Computed values

PBE0-D3(BJ)/SMD//B3LYP-D4 gives the aqueous cleavage of the Si-O bond of Si(CH3)2-O in the ring Si(CH3)2O(SiH2O)3 (a cluster model of a low-k organosilicate) by acid hydrolysis with H3O⁺ (3 additional explicit H₂O, etchant at 1 mol L⁻¹, associative reaction path) (remark: this method missed its lab check; in ωB97M-V/SMD it lies below a neighboring minimum, so is no barrier from that side; probably too high, as the hydronium must stay beside the bond) a ΔG‡ of the second TS (Si–O scission with H transfer, 25 °C) measured from the separated reactants of 102.3 kJ/mol.